When Cu₃SbTe₄ (space group I4̄2m) is calculated with r2SCAN+rVV10, the bulk modulus is 57 GPa. When Ti₁₅Ga₅Sn₄ (space group I4/mcm) is calculated with DFT (r2SCAN), the largest atomic moment is 0.77 μB, the magnetisation is 0.00 T and the size of the spin polarisation at Fermi level is 0.00 %. We ran band alignment (HSE06, as a correction to r2SCAN+rVV10) on the (110) facet of clinopyroxene magnesium metagermanate (remark: about 0.3 eV more on a face of like energy) and found that its limiting barrier from InP by HSE06 is 0.56 eV and its barrier for electrons from InP by HSE06 at the most stable face is 0.56 eV. We ran G0W0 with spin-orbit coupling on Bi₂O₃ (bismuth trioxide) (space group P4₂/n) and found that its calculated band gap is 2.5 eV. Experimentally, Bi2O3 (α, monoclinic, P21/c) has a band gap of 2.8 eV.